Calculated properties

Compound & Space group & System & Functional & Bulk modulus K [GPa] \\
\hline
KBa₂AsO₅ & Immm & - & GGA-PBEsol & 78 \\
RbNaH₂I₄ & I222 & - & GGA-PBEsol & 9 \\
LaAuN & P4/nmm & - & PET-MAD-S 1.6 (machine-learned potential) & 115 \\
Rb₂KTlCl₄ & P2/m & - & DFT-LDA & 24 \\
Cd₂SiGePSbAs₂ & P1 & - & GGA-PBEsol & 62 \\
ZrRhCuSi₂ & I4̄m2 & - & PET-OMat-S (machine-learned potential) & 163 \\
GaAl2PAs2 & I-4m2 & - & GFN1-xTB (tight binding) & 65 \\
TaNb₂ & Fd3̄m & - & PET-OMAD-S (machine-learned potential) & 169 \\
Sr₂Ni₂In₅Sn & C2 & - & MACE-MPA-0 (machine-learned potential) & 48 \\
BaZrCo2 & P4/mmm & - & MACE-MPA-0 (machine-learned potential) & 69 \\
BaRhCoP₂ & I4̄m2 & - & HSE06 hybrid DFT & 100 \\
Ti₄WZn₃ & P4/mmm & - & GGA-PBEsol & 138 \\
KGaSnSeS₃ & P1 & - & SevenNet-l3i5 (machine-learned potential) & 15 \\
NaHSe & P21/m & - & GGA-PBEsol & 20 \\
Mn2Ni3Ag & P4/mmm & - & PET-OMat-S (machine-learned potential) & 141 \\
BaZrS₃ & C2/m & - & PET-OMAD-S (machine-learned potential) & 41 \\
SnSi₆C & P4̄2m & - & BLYP & 77 \\
BaCaCu & P4/nmm & - & GGA-PBEsol & 21 \\
CaSr₄ & R3̄m & - & GGA-PBEsol & 13 \\
PbNb₂GaSb₂ & P4̄m2 & - & HSE06 hybrid DFT & 124 \\
ZrRhPt & P6₃/mmc & - & GGA-PBEsol & 217 \\
Bi₄S₄I₃Cl & P3m1 & - & HSE06+D3(BJ) & 27 \\
Ba₃Sc₄O₉ & R3̄m & - & GGA-PBEsol & 130 \\
Sr₂PdIn₃ & Cm & - & PET-OMat-S (machine-learned potential) & 40 \\
BaPbSn2F8 & Imm2 & - & r2SCAN meta-GGA & 38 \\
SrCaCl₄ & P4/mmm & 1 + 1 superlattice & GGA-PBEsol & 41 \\
LiTiPtAl & F4̄3m & - & MACE-MPA-0 (machine-learned potential) & 149 \\
SnGeSe₄ & C2/m & - & DFT-LDA & 40 \\
CaIn₃ & Pm3̄m & - & GGA-PBEsol & 43 \\
La₂Fe₂Al₂C & C2/m & - & GGA-PBEsol & 76 \\
InScO₃ & Imma & - & MACE-MPA-0 (machine-learned potential) & 148 \\
Sc2RuNi & Fm-3m & - & SOGGA11 & 119 \\